First-principles data

BaAuSn (Pmmm) by SG4 -> electronic DOS in a window of about ±0.2 eV centered on the Fermi energy 0.657 states/eV per atom, E − E(P-6m2) 49.06 meV per atom
SnInSbTe4, 2D form by LDA (remark: doubtful) -> CBM depth below vacuum 5.06 eV
W8Pt (I4/mmm), pressurized to 12 GPa by EAM (force field) -> volume 15.4 Å³/atom
Sb2O2Se (Immm), pressurized to 0.5 GPa by PET-OMAD-S (machine-learned potential) -> volume 20.3 Å³/atom